{"compound": "Zn₃Cd₂S₃Se₂", "space_group": "Imm2, orthorhombic", "method": "TASK", "mean electron mass [electron masses]": 0.20}
{"compound": "Cs2ZrCl6", "space_group": "P-3m1", "method": "PBEsol", "energy of formation [eV per atom]": -2.08, "expt.": "Cs2ZrCl6 (Fm-3m): formation enthalpy = -1992 kJ/mol (298 K)"}